Computed values

Crystal & System & Method & Remark & Quadrupole coupling C_Q of ⁷¹Ga [MHz] \\
\hline
low-density a-InGaZnO$_{4}$ model with ρ = 5.24 g·cm⁻³ & Ga atom (bonded to 4 O at 1.83 to 1.89 Å), undefected host, quenched structure no. 6 & LAK on r²SCAN geometries & such values missed their lab check; a learned potential made the glass & -18.2 \\